{"compound": "a-SiO₂ at a surface coverage of 4.1 OH/nm²", "system": "reaction O-H* + SiMe2Cl2 → O-SiMe2Cl* + HCl (first ligand exchange), periodic cell with a 1.45 nm² cross section", "method": "HSE06-D3(BJ)//r²SCAN+rVV10", "remark": "r2SCAN+rVV10 missed its lab check on barriers; one patch of a glass that a learned potential made", "activation barrier (from the adsorbed state) [eV]": 1.46, "transition-state energy (relative to the separated reactants) [eV]": 0.52, "reverse barrier (from the adsorbed products) [eV]": 1.22, "overall barrier (largest rise from any state to a later one, desorption included) [eV]": 1.46}